the gas-phase ligand exchange RuCp2 + Al(CH3)3 → Ru(CH3)Cp + Al(CH3)2Cp was studied in r2SCAN-D4//ωB97X-D3(BJ) (remark: not checked against measurements), where its enthalpy change from reactants to products at 298 K equals 290.8 kJ mol⁻¹. Within ωB97M-V//ωB97X-D3(BJ), the gas-phase oxidative addition RhCl(CO)2 + CH3CH2I → Rh(C2H5)ClI(CO)2 (remark: this method missed its lab check on transition metals' reaction enthalpies) is found to have an enthalpy change from reactants to products at 298 K of -76.3 kJ mol⁻¹, a reaction Gibbs free energy (T = 100 °C, p = 1 bar) of -11.3 kJ mol⁻¹, a reaction Gibbs free energy (T = 200 °C, p = 1 bar) of 6.8 kJ mol⁻¹, a reaction Gibbs free energy (T = 300 °C, p = 1 bar) of 24.9 kJ mol⁻¹ and a reaction Gibbs free energy (T = 400 °C, p = 1 bar) of 42.8 kJ mol⁻¹. the gas-phase reaction Al(N(CH3)2)(CH3)2 → Al(CH3) + N(CH3)3 was studied in ωB97M(2)//PBE0-D3(BJ) (remark: not checked against measurements), where its molar enthalpy of reaction at 298 K equals 252.9 kJ mol⁻¹. Within PW6B95-D3(BJ)//ωB97X-D3(BJ), the gas-phase reaction Ru(chd)(CO)2 + SiF(OH)(OSiH3)2 → RuH(OSiF(OSiH3)2)(chd)(CO)2 (second reactant: a molecular model of a silanol beside a fluoride; surface modeled: silica; chd: 1,3-cyclohexadiene) (remark: not checked against measurements; the path may end in a higher isomer of the product) is found to have an enthalpy change from reactants to products at 298 K of -36.6 kJ mol⁻¹. Within ωB97M(2)//PBE0-D3(BJ), the gas-phase reaction MgEt2 + H2O → MgEt(OH) + C2H6 (remark: not checked against measurements) is found to have a reaction enthalpy change, ΔH_rxn (298 K) of -153.5 kJ mol⁻¹. Within ωB97M-V//ωB97X-D3(BJ), the gas-phase ligand exchange Rh(acac)(cod) + Al(CH3)3 → Rh(CH3)(cod) + Al(acac)(CH3)2 (acac: acetylacetonate, cod: 1,5-cyclooctadiene) (remark: not checked against measurements) is found to have an enthalpy change from reactants to products at 298 K of -52.1 kJ mol⁻¹, a reaction Gibbs free energy (T = 100 °C, p = 1 bar) of -56.5 kJ mol⁻¹, a reaction Gibbs free energy (T = 200 °C, p = 1 bar) of -58.8 kJ mol⁻¹, a reaction Gibbs free energy (T = 300 °C, p = 1 bar) of -61.2 kJ mol⁻¹ and a reaction Gibbs free energy (T = 400 °C, p = 1 bar) of -63.7 kJ mol⁻¹. the gas-phase reaction CH3C(CH2)NC(CH3)NCCH2 → CH3C(NH)NCCH2 + CH2CCH2 was studied in rev-vdW-DF2//PBE0-D3(BJ) (remark: not checked against measurements), where its molar enthalpy of reaction at 298 K equals 136.3 kJ mol⁻¹. Within CCSD(T)//PBE0-D3(BJ), the gas-phase reaction CH2CHCHCCH2 → CH2CCHCCH + H2 (remark: not checked against measurements) is found to have a molar enthalpy of reaction at 298 K of 183.3 kJ mol⁻¹. the gas-phase reaction Hf(CH3)2Cp2 + SiH(OSiH3)3 → HfH(CH3)2Cp + Si(OSiH3)3(cyclo[CHCHCHCHCH]) (second reactant: a molecular model of a hydride; surface modeled: silica) was studied in r2SCAN-D4//ωB97X-D3(BJ) (remark: not checked against measurements), where its enthalpy change from reactants to products at 298 K equals 161.3 kJ mol⁻¹. Within r2SCAN+rVV10//PBE0-D3(BJ), the gas-phase reaction SiH3OCH(CH3)2 → CH3CHCH2 + SiH3OH (remark: not checked against measurements) is found to have a molar enthalpy of reaction at 298 K of 68.6 kJ mol⁻¹. the gas-phase reaction Ru(C2H5)Cp(CO)2 + Si(OH)(NH2)3 → Ru(OSi(NH2)3)(C2H5)(CO)2 + CpH (second reactant: a molecular model of a silanol on nitride; surface modeled: silicon nitride) was studied in PW6B95-D3(BJ)//ωB97X-D3(BJ) (remark: not checked against measurements; the new group bends back onto the metal, which a surface may not allow), where its enthalpy change from reactants to products at 298 K equals 95.0 kJ mol⁻¹. the gas-phase reaction Ti(CH3)2Cp2 → Ti(CH3)2Cp + Cp was studied in ωB97M(2)//PBE0-D3(BJ) (remark: not checked against measurements), where its molar enthalpy of reaction at 298 K equals 351.2 kJ mol⁻¹.